DFT results

When the gas-phase silylation Cu(acac)2 + SiH4 → Cu(SiH3)(acac) + Hacac (Hacac: acetylacetone (enol), acac: acetylacetonate) is calculated with PBE0-D3(BJ)//ωB97X-D3(BJ) (remark: not checked against measurements), the activation enthalpy at 298 K (from separated reactants, doublet path) is 127.7 kJ/mol. When adsorbed CH3CO on Mo(110) is calculated with rev-vdW-DF2, the net Bader charge on the adsorbate is -1.12 e, the work function change on adsorption (one adsorbate per 1.12 nm²) is -0.23 eV and the highest harmonic wavenumber of the adsorbate is 2983 cm-1. When RuAl(110) + 4.0 O/nm² (adsorbed on the bare surface) (1.00 nm² surface cell) is calculated with r2SCAN+rVV10 (remark: r2SCAN+rVV10's magnetism here may be an artefact; this coverage is unstable against its neighbours, or a lower structure was missed), the mean Bader charge before the modification (surface Al bonded to 1 O of the added atoms) is 1.72 e, the mean Bader charge after the modification (surface Al bonded to 1 O of the added atoms) is 2.14 e, the mean length of the intact back bonds to Ru before the modification (surface Al bonded to 1 O of the added atoms) is 2.574 Å and the mean length of the intact back bonds to Ru after the modification (surface Al bonded to 1 O of the added atoms) is 2.589 Å. We ran PBE0-D3(BJ) on the gas-phase reaction AlH2(Me-amd) → AlH(CH3NC(CH2)NCH3) + H2 (Me-amd: N,N'-dimethylacetamidinate) (remark: the same calculation in ωB97M-V missed its lab check on main-group barriers) and found that its activation enthalpy at 298 K (one step) is 201.0 kJ/mol and its activation entropy at 298 K and 1 bar (one step) is -42 J/(mol K). We ran PBEsol (partly with r2SCAN force constants) + T-matrix and Boltzmann transport on Ge on P's site in zinc-blende AlP in F-43m (charge -1, no free-carrier scattering, 1e20 defects/cm³) (remark: the same calculation in r2SCAN missed its lab check on dopants that give free carriers; the defect's scattering is probably a little low) and found that its mean phonon-defect scattering rate from the force-constant change alone (1 THz) is 0.025 ns⁻¹, its mean phonon-defect scattering rate from the force-constant change alone (1.5 THz) is 0.14 ns⁻¹, its mean phonon-defect scattering rate from the force-constant change alone (2 THz) is 0.58 ns⁻¹, its mean phonon-defect scattering rate from the force-constant change alone (3 THz) is 18 ns⁻¹, its mean phonon-defect scattering rate from the force-constant change alone (4 THz) is 56 ns⁻¹ and its mean phonon-defect scattering rate from the force-constant change alone (6 THz) is 38 ns⁻¹. When the reaction O-H* + Hf(OEt)4 → O-Hf(OEt)3* + EtOH (first ligand exchange) on α-cristobalite SiO2(101) with 4.9 Q3 silanols (single Si-OH) per nm² (1.63 nm² surface cell) is calculated with r2SCAN+rVV10, the zero-point correction to the adsorption energy before reaction is 0.02 eV and the zero-point correction to the reaction energy (from the separated reactants to the separated products) is 0.01 eV. We ran HISS on single hydrogen atom at an oxygen vacancy site in amorphous In-Ga-Zn oxide, cation ratio In:Ga:Zn = 2:3:1 (averaged over sites, Fermi level at E_C, chemical potentials from ½O2 and ½H2) (remark: a learned potential made the glass; not checked against measurements; some of its traps are shallow in r2SCAN, and may ionise in a larger cell) and found that its formation energy (charge -1) is 4.48 eV. When the reaction Mg* + 2 Cl* + TMEDA(g) → Mg vacancy + MgCl2(TMEDA)(g) (TMEDA = tetramethylethylenediamine) at a top Mg atom (originally bonded to 5 Cl) on MgCl2(10-14) (1.56 nm² cell) is calculated with rev-vdW-DF2//r2SCAN+rVV10 (remark: not checked against measurements), the overall reaction energy per atom removed is 0.89 eV.